| compound | symmetry | system | method | remark | me* [mₑ] |
|---|---|---|---|---|---|
| Si8H19AlCl2N2 | P21, no. 4 | - | mBJ | doubtful | 3.74 |
| MgAg2ZrSe4 | I-4, no. 82 | +1.2% (001) biaxial strain | DFT (PBEsol) | - | 0.68 |